Calculated properties

At the PBEsol level, copper indium aluminum telluride (Cu<sub>2</sub>InAlTe<sub>4</sub>) in I-42m shows a V/N of 28.2 Å³/atom.